When WV2O8 in Cm is calculated with r2SCAN+U, the ρ_calc is 4.82 g/cm³ and the energy above the convex hull of competing phases is 23 meV/atom.

We ran DFT-r2SCAN on AlZrCo2 in Fm-3m and found that its ρ_calc is 6.98 g/cm³, its energy above the convex hull of competing phases is -86 meV/atom, its cohesive energy per atom is 5.20 eV per atom and its N(EF) is 0.24 per eV per atom.

We ran DFT-r2SCAN on alpha-Bi2O3 in P21/c and found that its ρ_calc is 9.27 g/cm³, its energy above the convex hull of competing phases is -44 meV/atom and its cohesive energy per atom is 3.90 eV per atom. As measured, it has a density of 9.33 g/cm³ (296.45 K) and a cohesive energy of 1735.6 kJ/mol (298 K, enthalpy of atomisation at 298.15 K).

We ran DFT-r2SCAN on Cu2AlBSe4 in I-4 and found that its ρ_calc is 5.20 g/cm³, its energy above the convex hull of competing phases is 35 meV/atom and its cohesive energy per atom is 3.92 eV per atom.

When TcCu2I6 in R-3 is calculated with DFT-r2SCAN, the ρ_calc is 5.36 g/cm³, the energy above the convex hull of competing phases is 28 meV/atom and the cohesive energy per atom is 2.61 eV per atom.

We ran DFT-r2SCAN on zinc-blende GaSb in F-43m and found that its ρ_calc is 5.52 g/cm³, its energy above the convex hull of competing phases is -235 meV/atom and its cohesive energy per atom is 2.93 eV per atom. Experiment gives it a density of 5.6137 g/cm³ (single crystal, 298 K) and a cohesive energy of 587 kJ/mol (heats of formation).

We ran DFT-r2SCAN on Bi6Al2Ca5 in Pbam and found that its ρ_calc is 6.22 g/cm³, its energy above the convex hull of competing phases is -4 meV/atom, its cohesive energy per atom is 3.16 eV per atom and its N(EF) is 0.18 per eV per atom.

We ran DFT-r2SCAN on Ca2Si2AsP3 in C2 and found that its ρ_calc is 2.84 g/cm³, its energy above the convex hull of competing phases is 43 meV/atom and its cohesive energy per atom is 4.09 eV per atom.

When Pt2MnTi in P4/mmm is calculated with DFT-r2SCAN, the ρ_calc is 13.57 g/cm³, the energy above the convex hull of competing phases is 7 meV/atom, the cohesive energy per atom is 5.69 eV per atom and the N(EF) is 0.42 per eV per atom.

When PbCs2Cl6 in Fm-3m is calculated with r2SCAN+rVV10, the ρ_calc is 4.09 g/cm³, the energy above the convex hull of competing phases is -67 meV/atom and the cohesive energy per atom is 3.08 eV per atom.

When AsTe2 in C2/m is calculated with rev-vdW-DF2, the ρ_calc is 6.31 g/cm³, the energy above the convex hull of competing phases is 48 meV/atom and the N(EF) is 0.45 per eV per atom.

We ran DFT-r2SCAN on Cu9Mn3La2Sb7 in P-6 and found that its ρ_calc is 7.71 g/cm³, its energy above the convex hull of competing phases is 73 meV/atom, its cohesive energy per atom is 3.67 eV per atom and its N(EF) is 0.11 per eV per atom.

When ThB2C2 in P4/mbm is calculated with DFT-r2SCAN, the ρ_calc is 8.28 g/cm³, the energy above the convex hull of competing phases is 21 meV/atom, the cohesive energy per atom is 7.16 eV per atom and the N(EF) is 0.21 per eV per atom.

We ran DFT-r2SCAN on GaMn2Si in I4mm and found that its ρ_calc is 6.42 g/cm³, its energy above the convex hull of competing phases is 182 meV/atom, its cohesive energy per atom is 3.61 eV per atom and its N(EF) is 0.35 per eV per atom.

When NiGd2BaO5 in Immm is calculated with r2SCAN+U, the ρ_calc is 7.73 g/cm³ and the energy above the convex hull of competing phases is -1 meV/atom.

When Sn4S5 in I4/m is calculated with DFT-r2SCAN, the ρ_calc is 4.79 g/cm³, the energy above the convex hull of competing phases is 108 meV/atom, the cohesive energy per atom is 3.47 eV per atom and the N(EF) is 0.38 per eV per atom.